First-principles data

| Crystal | Case | Theory | Remark | ⁶⁷Zn quadrupolar coupling constant C_Q [MHz] |
|---|---|---|---|---|
| InGaZnO4 in a low-density amorphous state at 4.75 g/cm³ | Zn atom (bonded to 3 O at 1.91 to 1.95 Å), quenched sample no. 8, free of defects | HSE06 on r2SCAN geometries | such values missed their lab check; a learned potential made the glass | 46.1 |